{"formula": "Ag₂CuIn₄(001) surface", "sg": "C2/m", "case": "10.8 Å film", "xc": "HSE12s", "E_vac − EF [eV]": 3.97}
{"formula": "CaCuAl", "sg": "P31m", "case": "substitutional Ga on the Al site (Ga_{Al}), 1 in 9", "xc": "GGA-PBEsol", "ΔE_sub [eV]": -0.21}
{"formula": "Ti₄TaRu", "sg": "C2/m", "xc": "DFT-LDA", "mean density of states in a window of roughly ±0.2 eV centred on EF [states/eV per atom]": 1.225}
{"formula": "Y₃MnAl₃Ge₂", "sg": "P6̄2m", "xc": "MACE-MPA-0 (machine-learned potential)", "volume per atom [Å3/atom]": 19.9}
{"formula": "NiCu", "sg": "C2/m", "xc": "GGA-PBEsol", "length of lattice vector a [Å]": 9.103, "cell parameter along the b axis [Å]": 2.472, "c lattice constant [Å]": 4.313, "theoretical density [g/cm³]": 9.384, "mean NN distance [Å]": 2.436, "β (conventional cell) [deg]": 116.9}
{"formula": "Sn4SbAs2", "sg": "I-42m", "case": "(101) surface, 15.7 Å film", "xc": "r²SCAN", "E_vac − EF [eV]": 4.36}
{"formula": "LaScAs2Te2", "sg": "Pmn21", "xc": "MACE-MPA-0 (machine-learned potential)", "volume per atom [Å3/atom]": 25.9}
{"formula": "Ti₄TaAl₅(110) surface", "sg": "P4/mmm", "case": "7.9 Å film", "xc": "AM05", "E_vac − EF [eV]": 3.72}